First-principles data

Sr2RuO2S2 (space group I4/mmm), +1.5% isotropic strain within the (110) plane by CHGNet 0.3.0 (machine-learned potential) => V/N 18.5 Å³ per atom